Simulation summary

PBEsol predicts that β1-Cu$_{3}$Al has a volume of 12.1 Å³/atom.

PBEsol predicts that Be12V in I4/mmm has a formation energy of -0.10 eV/atom.